## Si5Ge4Sn in Imm2
r²SCAN results
volume: 22.4 Å³ per atom